{"compound": "lithium zinc nitride", "space_group": "No. 216", "method": "r2SCANh", "total magnetic moment per atom [Bohr magnetons per atom]": 0.00}
{"compound": "U3Ir3In3H2", "space_group": "No. 189", "method": "r²SCAN", "total magnetic moment per atom [Bohr magnetons per atom]": 0.00}